## methylated a-SiO2 (SiOCH model) with 2.8 Si-CH3 and 1.4 OH per nm², reaction O-H* + HfCp(OMe)3 → O-Hf(C5H5)(OMe)2* + MeOH (HfCp(OMe)3 = (cyclopentadienyl)trimethoxohafnium), 1.45 nm² cell, gas at 10 Pa
transition-state theory on rev-vdW-DF2//r2SCAN+rVV10 results
remark: this method missed its lab check on sticking probabilities; one patch of a glass that a learned potential made; the slab may have a lower form
Arrhenius parameter Ea for the rate constant from the adsorbed state at 250 °C: 0.13 eV
log10 of the rate constant from the adsorbed state in s⁻¹ at 250 °C: 11.9
log10(k_rev/s⁻¹) at 250 °C: 9.3
log10 of the fraction of impinging molecules that react at 250 °C: -2.2

## amorphous Si3N4 surface with 4.3 NH2 nm⁻² and 4.3 NH nm⁻², reaction [C8H17O3P]H* + RuO4 → [C8H17O3P]ORuO2(OH)* at a full inhibitor layer of octylphosphonic acid (bound by OctPO3H2 + NH2* → PC8H18O3* + NH3; 4.3 per nm²), less one molecule per cell,, 1.16 nm² cell, gas at 10 Pa
transition-state theory on rev-vdW-DF2//r2SCAN+rVV10 results
remark: not checked against measurements; an unconfirmed saddle; its edge-sharing tetrahedra may be unusually reactive; one patch of a glass that a learned potential made; the reference layer relaxed to a lower form; the slab has a lower form; with estimated vibrations
Arrhenius parameter Ea for the rate constant from the adsorbed state at 250 °C: 0.94 eV
log10 of the rate constant from the adsorbed state in s⁻¹ at 250 °C: 2.8
log10(k_rev/s⁻¹) at 250 °C: -3.3
log10 of the fraction of impinging molecules that react at 250 °C: -10.8